Computed values

formula; case; functional; remark; energy of the molecule beside the bond before it reacts (relative to the free gas and the empty glass) [eV]
glassy Ta3N5; reaction Ta-N + H2 → Ta-H + H-N of one molecule with one Ta-N bond, at one 2.2 Å bond picked for a low transition state and for a low product, with the attacked Ta bonded to 6 N, and the leaving N to 3 Ta at angles of 94° and 172° to the bond; rev-vdW-DF2 on r2SCAN+rVV10 geometries; "not checked against measurements; a learned potential made the glass; the search is unsure in glasses with a metal"; 0.57
regular-density glassy SiO2 (structure created by bond switching); reaction Si-O + HCl → Si-Cl + H-O of one molecule with one Si-O bond, at one 1.62 Å bond picked as typical, with the attacked Si bonded to 4 O, and the leaving O to 2 Si at an angle of 156° to the bond; r2SCAN on r2SCAN+rVV10 geometries; "not checked against measurements; the glass is a bond-switching model"; -0.17
amorphous SiO2 with one OH group to six Si (modelled as Si36O75H6); reaction Si-O + HBr → Si-Br + H-O of one molecule with one Si-O bond, at one 1.61 Å bond picked as typical, with the attacked Si bonded to 4 O, and the leaving O to 2 Si at an angle of 170° to the bond; r2SCAN on r2SCAN+rVV10 geometries; "not checked against measurements; the glass is a bond-switching model"; 0.09
organosilicate glass (SiCOH) with one methyl group to three Si (modelled as Si30C10O55H30); reaction Si-CH3 + CH3OH → Si-OCH3 + CH4 of one molecule with one Si-CH3 bond, at one 1.84 Å bond picked for a low transition state, with the attacked Si bonded to 3 O and 1 C, and the leaving C to 3 H and 1 Si at angles of 110°, 111° and 112° to the bond; r2SCAN+rVV10; "not checked against measurements; the glass is a bond-switching model"; -0.55
hydrogenated amorphous silicon-carbon alloy (a-SiC:H) with 42 at.% H (model composition Si40C44H60); reaction Si-H + CH3OH → Si-OCH3 + H2 of one molecule with one Si-H bond, at one 1.48 Å bond picked as typical, with the attacked Si bonded to 1 H and 3 C, and the leaving H to 1 Si; PBE0-D3(BJ) on r2SCAN+rVV10 geometries; "not checked against measurements; the glass is a bond-switching model"; -0.06
amorphous Zn2SiO4; reaction Si-O + H2 → Si-H + H-O of one molecule with one Si-O bond, at one 1.6 Å bond picked for a low transition state, with the attacked Si bonded to 4 O, and the leaving O to 1 Si and 1 Zn at an angle of 109° to the bond; PBE0-D3(BJ) on r2SCAN+rVV10 geometries; "not checked against measurements; a learned potential made the glass; the search is unsure in glasses with a metal"; -0.09
glassy La2Si2O7; reaction Si-O + H2 → Si-H + H-O of one molecule with one Si-O bond, at one 1.64 Å bond picked for a low product, with the attacked Si bonded to 4 O, and the leaving O to 1 Si and 2 La at angles of 96° and 108° to the bond; rev-vdW-DF2 on r2SCAN+rVV10 geometries; "not checked against measurements; a learned potential made the glass; other bonds change too; the search is unsure in glasses with a metal"; 0.30
amorphous As2Se3; reaction As-As + HCl → As-Cl + H-As of one molecule with one As-As bond, at one 2.53 Å bond picked for a low product, with the attacked As bonded to 2 Se and 1 As, and the leaving As to 1 Se and 2 As at angles of 85° and 95° to the bond; r2SCAN+rVV10; "not checked against measurements; a learned potential made the glass"; 0.03
glassy ZnSnO3; reaction Zn-O + NH3 → Zn-NH2 + H-O of one molecule with one Zn-O bond, at one 2.01 Å bond picked for a low transition state, with the attacked Zn bonded to 4 O, and the leaving O to 2 Sn and 1 Zn at angles of 98° and 132° to the bond; PBE0-D3(BJ) on r2SCAN+rVV10 geometries; "not checked against measurements; a learned potential made the glass; other bonds change too; the search is unsure in glasses with a metal; the energy may include a settling of the glass"; -0.01
amorphous CaMgSi2O6; reaction Mg-O + NH3 → Mg-NH2 + H-O of one molecule with one Mg-O bond, at one 1.99 Å bond picked as typical, with the attacked Mg bonded to 5 O, and the leaving O to 1 Si, 1 Mg and 1 Ca at angles of 101° and 114° to the bond; r2SCAN+rVV10; "not checked against measurements; a learned potential made the glass; other bonds change too; the search is unsure in glasses with a metal"; -0.17
amorphous HfSiO4; reaction Si-O + CH3OH → Si-OCH3 + H-O of one molecule with one Si-O bond, at one 1.6 Å bond picked for a low transition state, with the attacked Si bonded to 4 O, and the leaving O to 1 Si and 1 Hf at an angle of 151° to the bond; r2SCAN on r2SCAN+rVV10 geometries; "not checked against measurements; a learned potential made the glass; other bonds change too; the search is unsure in glasses with a metal"; -0.66
borosilicate glass (Si30B8O72 model, Si:B = 15:4); reaction B-O + HCl → B-Cl + H-O of one molecule with one B-O bond, at one 1.37 Å bond picked for a low transition state, with the attacked B bonded to 3 O, and the leaving O to 1 B and 1 Si at an angle of 130° to the bond; r2SCAN on r2SCAN+rVV10 geometries; "not checked against measurements; the glass is a bond-switching model"; -0.24
methylated silica glass (SiCOH) with equal numbers of methyl groups and Si atoms (simulation cell Si22C22O33H66); reaction Si-O + CH3OH → Si-OCH3 + H-O of one molecule with one Si-O bond, at one 1.63 Å bond picked as typical, with the attacked Si bonded to 3 O and 1 C, and the leaving O to 2 Si at an angle of 148° to the bond; r2SCAN on r2SCAN+rVV10 geometries; "not checked against measurements; the glass is a bond-switching model"; -0.03
glassy Nb2O5; reaction Nb-O + NH3 → Nb-NH2 + H-O of one molecule with one Nb-O bond, at one 2.01 Å bond picked as typical, with the attacked Nb bonded to 5 O, and the leaving O to 3 Nb at angles of 105° and 124° to the bond; r2SCAN on r2SCAN+rVV10 geometries; "not checked against measurements; a learned potential made the glass; other bonds change too; the search is unsure in glasses with a metal"; 0.24
glassy InGaZnO4; reaction Ga-O + H2O → Ga-OH + H-O of one molecule with one Ga-O bond, at one 1.84 Å bond picked as typical, with the attacked Ga bonded to 4 O, and the leaving O to 2 Ga and 1 Zn at angles of 115° and 122° to the bond; r2SCAN+rVV10; "not checked against measurements; a learned potential made the glass; other bonds change too; the search is unsure in glasses with a metal"; 0.37
glassy HfAl2O5; reaction Hf-O + NH3 → Hf-NH2 + H-O of one molecule with one Hf-O bond, at one 1.95 Å bond picked for a low transition state, with the attacked Hf bonded to 6 O, and the leaving O to 1 Al and 1 Hf at an angle of 161° to the bond; rev-vdW-DF2 on r2SCAN+rVV10 geometries; "not checked against measurements; a learned potential made the glass; other bonds change too; the search is unsure in glasses with a metal; includes a lasting rearrangement of the glass"; 0.93
Si32C16O48H32 model of organosilicate glass (SiCOH) in which one bridge in four is CH2; reaction Si-O + CH3OH → Si-OCH3 + H-O of one molecule with one Si-O bond, at one 1.64 Å bond picked for a low transition state, with the attacked Si bonded to 3 O and 1 C, and the leaving O to 2 Si at an angle of 131° to the bond; r2SCAN+rVV10; "not checked against measurements; the glass is a bond-switching model"; -0.65
glassy MgSiO3; reaction Mg-O + H2 → Mg-H + H-O of one molecule with one Mg-O bond, at one 2.02 Å bond picked for a low product, with the attacked Mg bonded to 5 O, and the leaving O to 1 Si and 2 Mg at angles of 91° and 137° to the bond; r2SCAN+rVV10; "not checked against measurements; a learned potential made the glass; other bonds change too; the search is unsure in glasses with a metal; counted from a lower form of the glass"; 0.00
amorphous SrTiO3; reaction Ti-O + H2 → Ti-H + H-O of one molecule with one Ti-O bond, at one 1.84 Å bond picked for a low product, with the attacked Ti bonded to 5 O, and the leaving O to 1 Ti and 4 Sr at angles of 89°, 95°, 105° and 159° to the bond; rev-vdW-DF2 on r2SCAN+rVV10 geometries; "not checked against measurements; a learned potential made the glass; other bonds change too; the search is unsure in glasses with a metal"; 0.38
phosphosilicate glass with one P to eight Si (modelled as Si32P4O74); reaction P-O + HBr → P-Br + H-O of one molecule with one P-O bond, at one 1.6 Å bond picked for a low transition state, with the attacked P bonded to 4 O, and the leaving O to 2 P at an angle of 133° to the bond; rev-vdW-DF2 on r2SCAN+rVV10 geometries; "not checked against measurements; the glass is a bond-switching model"; 0.10
amorphous In2O3; reaction In-O + H2S → In-SH + H-O of one molecule with one In-O bond, at one 2.1 Å bond picked as typical, with the attacked In bonded to 5 O, and the leaving O to 4 In at angles of 99°, 106° and 126° to the bond; PBE0-D3(BJ) on r2SCAN+rVV10 geometries; "not checked against measurements; a learned potential made the glass; other bonds change too; the search is unsure in glasses with a metal; includes a lasting rearrangement of the glass"; 3.49
glassy TiSi2O6; reaction Si-O + NH3 → Si-NH2 + H-O of one molecule with one Si-O bond, at one 1.64 Å bond picked for a low transition state, with the attacked Si bonded to 4 O, and the leaving O to 1 Si and 1 Ti at an angle of 140° to the bond; r2SCAN+rVV10; "not checked against measurements; a learned potential made the glass; other bonds change too; the search is unsure in glasses with a metal"; -1.21
amorphous silicon oxycarbide with 9% C and no H (modelled as Si42C10O64); reaction Si-C + HBr → Si-Br + H-C of one molecule with one Si-C bond, at one 1.97 Å bond picked for a low product, with the attacked Si bonded to 3 O and 1 C, and the leaving C to 4 Si at angles of 100°, 110° and 111° to the bond; rev-vdW-DF2 on r2SCAN+rVV10 geometries; "not checked against measurements; the glass is a bond-switching model"; -0.44
glassy La2O3; reaction La-O + NH3 → La-NH2 + H-O of one molecule with one La-O bond, at one 2.46 Å bond picked as typical, with the attacked La bonded to 7 O, and the leaving O to 4 La at angles of 104°, 106° and 135° to the bond; r2SCAN+rVV10; "not checked against measurements; a learned potential made the glass; other bonds change too; the search is unsure in glasses with a metal; includes a lasting rearrangement of the glass"; -0.45
amorphous Si:H at 10 at.% H concentration (cell composition H12Si108); reaction Si-H + CH3OH → Si-OCH3 + H2 of one molecule with one Si-H bond, at one 1.5 Å bond picked for a low transition state, with the attacked Si bonded to H at 1.50, Si at 2.35, Si at 2.45 and Si at 2.49 Å, and the leaving H to 1 Si; PBE0-D3(BJ) on r2SCAN+rVV10 geometries; "not checked against measurements; a learned potential made the glass; some cells of the glass have a lower form; counted from a lower form of the glass"; -0.49
glassy TeO2; reaction Te-O + NH3 → Te-NH2 + H-O of one molecule with one Te-O bond, at one 2.03 Å bond picked as typical, with the attacked Te bonded to 4 O, and the leaving O to 2 Te at an angle of 123° to the bond; r2SCAN+rVV10; "not checked against measurements; a learned potential made the glass; other bonds change too"; -0.20
FSG (SiOF) with 7 at.% F (modeled as Si36F8O68); reaction Si-F + H2S → Si-SH + HF of one molecule with one Si-F bond, at one 1.58 Å bond picked for a low transition state, with the attacked Si bonded to 1 F and 3 O, and the leaving F to 1 Si; rev-vdW-DF2 on r2SCAN+rVV10 geometries; "not checked against measurements; the glass is a bond-switching model"; -0.46
glassy Si4O5N2; reaction Si-N + HCl → Si-Cl + H-N of one molecule with one Si-N bond, at one 1.62 Å bond picked for a low transition state, with the attacked Si bonded to 4 N, and the leaving N to 2 Si at an angle of 142° to the bond; r2SCAN on r2SCAN+rVV10 geometries; "not checked against measurements; a learned potential made the glass"; -0.15
a-SiBCN containing 8 at.% H (Si28B24N54C8H10 cell); reaction B-C + CH3OH → B-OCH3 + H-C of one molecule with one B-C bond, at one 1.6 Å bond picked as typical, with the attacked B bonded to 2 N and 1 C, and the leaving C to 4 B at angles of 108°, 118° and 119° to the bond; r2SCAN+rVV10; "not checked against measurements; the glass is a bond-switching model; this glass's gap and easiest reactions may be those of defects"; -0.87
glassy Al3O3N; reaction Al-N + NH3 → Al-NH2 + H-N of one molecule with one Al-N bond, at one 2.04 Å bond picked for a low transition state, with the attacked Al bonded to 1 O and 3 N, and the leaving N to 4 Al at angles of 107°, 110° and 112° to the bond; PBE0-D3(BJ) on r2SCAN+rVV10 geometries; "not checked against measurements; a learned potential made the glass; other bonds change too; the search is unsure in glasses with a metal"; 0.88
porous organosilicate glass (SiCOH) with two methyl groups to three Si (modelled as Si27C18O45H54); reaction Si-O + CH3OH → Si-OCH3 + H-O of one molecule with one Si-O bond, at one 1.61 Å bond picked for a low transition state, with the attacked Si bonded to 4 O, and the leaving O to 2 Si at an angle of 148° to the bond; r2SCAN+rVV10; "not checked against measurements; the glass is a bond-switching model"; -0.36
glassy WO3; reaction W-O + NH3 → W-NH2 + H-O of one molecule with one W-O bond, at one 1.69 Å bond picked as typical, with the attacked W bonded to 6 O, and the leaving O to 1 W; r2SCAN+rVV10; "not checked against measurements; a learned potential made the glass; other bonds change too; its cells are open ones, with large voids; the search is unsure in glasses with a metal"; -1.35